DFT results

amorphous GaZnO_x (Ga/Zn = 1/1), Ga atom (neighbours O at 1.83, 1.84, 1.85 and 1.87 Å; nearest metal Ga at 3.06 Å; 4.98 Å from the defect) at an O vacancy holding one H (charge 0; as H on metal; the missing O was bonded to 2 Ga and 1 Zn; nearest metals Zn at 1.8 Å, Ga at 1.9 Å, Ga at 2.1 Å, Zn at 3.4 Å and Ga at 3.5 Å)
functional: LAK on r2SCAN geometries
remark: not checked against measurements; a learned potential made the glass; the isotropic part lacks core polarization; this form is never the stable one in HSE06
A_iso(⁶⁹Ga): 61.6 MHz
principal value of A(⁶⁹Ga) with the smallest magnitude: 58.9 MHz
⁶⁹Ga hyperfine tensor eigenvalue of second-largest magnitude: 59.3 MHz
⁶⁹Ga hyperfine principal value (largest in magnitude): 66.5 MHz